Computed values

[r2SCAN] C (space group Fd-3m), tin impurity on a carbon site at a pure-edge Lomer dislocation, Burgers vector 1/2⟨110⟩, line along ⟨110⟩, glide plane (001), core structure: 5/7 ring, one defect per 10.1 Å of line (remark: this method missed its lab check in Si; the crystal between the cell's cores is strongly sheared): defect–dislocation interaction energy at defect charge q = 0, with attraction counted as positive = 8.83 eV
[HSE06] monoclinic ZrO2, complex of a Ge dopant on a Zr site and an O interstitial, charge +1, spin 1/2, about C1 symmetry, nucleus: Zr with 8 O at 2.07 to 2.83 Å, 2.21 Å from the atom with the most spin (remark: the isotropic part lacks core polarization): ⁹¹Zr anisotropic hyperfine coupling constant b (A∥ = a + 2b) = -1.30 MHz
[RPBE] aluminum diffusion along the Σ=5 (001) twist boundary of face-centred cubic Cu (remark: the same calculation in r2SCAN missed its lab check; may depend on the cell's width): energy barrier for migration along [-130] of the pair formed by Al on a Cu site and a Cu vacancy = 0.30 eV, migration activation energy E_m of interstitial(cy) Al parallel to [310] = 0.38 eV, migration activation energy E_m of interstitial(cy) Al parallel to [-130] = 0.38 eV
[rev-vdW-DF2] HCO* → CH* + O* on Ir(100): d_TS(C-O), breaking bond = 1.99 Å, magnitude of the TS imaginary frequency with the slab atoms held fixed = 425 cm⁻¹, net Bader charge of the adsorbate at the transition state = -0.82 e, ΔZPE‡ (forward) = -0.05 eV
[DD-r²SCAN] α-Al2O3 (space group R-3c), Mo dopant on an Al site, net spin 0 μB at charge -3 and 1 μB at charge -4, in a metastable form at charge -3 (remark: a lower electronic state was found; an unsure charge correction; such values missed their lab check): 0 K emission peak width (FWHM) for capture of a CBM electron by the -3 charge state = 0.71 eV, FWHM at 0 K of the luminescence from hole capture by a centre of charge -4 = 0.70 eV
[HSE06-D3(BJ)//r²SCAN+rVV10 with a ωB97M-V cluster correction] α-cristobalite SiO2(101) with a single-silanol surface concentration of 4.9 × 10¹⁴ cm⁻², reaction O-H* + SiH2Me2 → O-SiHMe2* + H2 (first ligand exchange), 1.63 nm² cell (remark: not checked against measurements): E_ads before reaction (negative = bound) = -0.42 eV, reaction energy from separated reactants to separated products = -1.29 eV, ΔE_rxn from separated reactants to products still adsorbed on the surface = -1.34 eV, energy of desorption of the volatile reaction product = 0.06 eV
[PBEsol] (2×2)-O/Ru(0001), 0.25 ML in hcp hollow sites, band of the antisymmetric C-H stretch of CH3 bonded to N (the lower in wavenumber of 2 such; 2 modes per cell) at the reacting site after the step SiMe3(NMe2) → SiMe3* + NMe2*, 1.0 nm² cell (remark: the product may have lower forms): average interatomic distance in the bonds that stretch = 1.108 Å
[HISS] substitutional Zn on an Hf site near the amorphous HfO2/amorphous InGaZnO4 interface, 0.5 Å into the amorphous HfO2 from interface 2, at a site bonded to 8 O (remark: one site in one model; shallow levels aren't counted; includes a wider rearrangement of the stack): stable charge state at the VBM of amorphous InGaZnO4 = 2 e, stable charge state at the CBM of amorphous InGaZnO4 = -2 e
[HSE06 on r²SCAN geometries] amorphous Ga-Zn oxide (Ga:Zn = 1:5), O atom (bonded to 1 Ga and 2 Zn; 2.98 Å from the defect) at an O vacancy with one H 2.8 Å away (charge -1; as H on metal; the missing O was bonded to 1 Ga and 2 Zn; the metals nearest to the vacant site are Zn at 1.5 Å, Ga at 1.6 Å, Zn at 1.9 Å, Zn at 3.2 Å and Zn at 3.5 Å) (remark: such values missed their lab check; a learned potential made the glass; metals trap two of the electrons, and in HSE06 such forms are almost never as stable as charge +1): nuclear quadrupole coupling constant C_Q of ¹⁷O = 4.90 MHz
[r²SCAN on HSE06 geometries] hafnon (HfSiO4), complex of an Y dopant on a Hf site and a vacant O site, charge 0, spin 1/2, about Cs symmetry, nucleus: O with 1 Si at 1.62 Å, 1 Hf at 2.11 Å and 1 Y at 2.33 Å, 3.5 Å from the atom with the most spin, mean of 2 alike (remark: this charge is never the stable one): electric quadrupole interaction constant eQV_zz/h of O-17 = -3.08 MHz, atomic spin population (Voronoi partitioning) = 0.019 electrons
[r2SCAN] amorphous 1:1:2 indium-gallium-zinc oxide, O atom (bonded to 1 In, 1 Ga and 1 Zn; 2.98 Å from the defect) at interstitial H (charge -1; as H on metal; nearest metals Zn at 1.7 Å, In at 2.0 Å, In at 2.8 Å, Zn at 3.1 Å and Ga at 3.4 Å) (remark: not checked against measurements; a learned potential made the glass; usually not the lowest form at this charge; without the cell's charged background, about 0.2 eV higher per unit of positive charge; with the core hole its sign may differ): initial-state ΔBE(O 1s) vs. the O mean in the defect-free film = -0.33 eV, initial-state O 1s core-level shift (CLS) from the same atom's binding energy in the pristine structure = -0.08 eV
[r2SCAN] amorphous oxide of Ga and Zn in the atomic ratio 1:1, O atom (bonded to 2 Ga and 1 Zn; 3.60 Å from the defect) at an O vacancy (charge 0; the missing O was bonded to 1 Ga and 2 Zn; nearest metals Ga at 1.5 Å, Zn at 1.8 Å, Zn at 2.1 Å, Ga at 2.8 Å and Ga at 3.3 Å) (remark: such values missed their lab check; a learned potential made the glass; the sign means little, as η is near 1): nuclear quadrupole coupling constant C_Q of ¹⁷O = -3.79 MHz, asymmetry parameter of the nuclear quadrupole interaction = 0.99
[RPBE on r²SCAN+rVV10 geometries] one Ca adatom on free-standing monolayer h-BN with a four-atom hole (one N and its three neighbours) whose 6 rim atoms each carry one H (remark: the same calculation in r2SCAN+rVV10 missed its lab check): adsorption energy at the most stable site, relative to the isolated atom (positive = bound) = -0.11 eV, transition-state energy relative to the isolated atom, for passage through the sheet = 1.66 eV, energy relative to an adatom on the pristine sheet at its deepest site = 0.01 eV, energy change from an adatom on the pristine sheet to the transition state for crossing the sheet = 1.56 eV
[r²SCAN ΔSCF on r²SCAN+rVV10 geometries] bare m-HfO2(001) surface, B atom (in BH2; bonded to 2 H, and to O of the surface) of reacted B2H6 (split into BH2 (on Hf and O) and BH4 (on Hf)), coverage 0.95 per nm² (remark: not checked against measurements; the surface is metastable, as it has a lower form; other products may be lower): BE(B 1s) − BE(B 1s, B bonded to 4 H and B in B2H6 gas) = -0.03 eV, B 1s chemical shift in the initial-state approximation, referenced to boron bonded to 4 H and one B in the free B2H6 molecule = 1.27 eV, core-hole screening contribution to the B 1s binding energy shift with respect to B bound to 4 H and another B in gaseous B2H6 = -1.30 eV
[r²SCAN ΔSCF on r²SCAN+rVV10 geometries] bare TiN(100), surface Ti atom (bonded to H and 5 N, and to Si of the adsorbate; 0.1 Å below the adsorbate-free surface's top heavy atom) beside intact adsorbed SiH3, coverage 0.86 per nm² (remark: its lab check passed, but had no case like this; its calibration, in a metal, may not carry over): Ti 2p3/2 binding energy (referenced to the Fermi level, calibrated to one measured line) = 454.87 eV
[r²SCAN ΔSCF on HSE06 geometries] amorphous HfO2 film on amorphous InGaZn4O7, O atom (bonded to 1 Ga at 1.95 Å, 1 Zn at 2.09 Å and 2 Hf at 2.24 to 2.27 Å; 2.8 Å from the defect's centre; 0.3 Å into the amorphous HfO2 from the interface) at a Zn vacancy with added H (charge +2; spin moment 1 μB; 2.5 Å into the amorphous InGaZn4O7 from the interface) in a stack (remark: atoms' shifts narrowly missed their lab check; one small model of the interface; the mean of any spin-split line; includes a wider rearrangement of the stack; atoms move off their sites; the passivant doesn't stay bonded at the defect): XPS binding-energy shift of O 1s from the same atom's defect-free value = 0.67 eV